Calculated properties

YTa$_{2}$N$_{4}$ (yttrium tantalum nitride) [Cmcm, #63], neutral Y-site vacancy, cell size N$_{atoms}$ = 42
functional: r2SCAN meta-GGA
density of states within about 0.4 eV of the Fermi level: 0.082 states/eV per atom

Pd$_{5}$Bi$_{2}$ intermetallic [P$\bar{1}$, #2]
functional: EV93
density of states within about 0.4 eV of the Fermi level: 0.489 states/eV per atom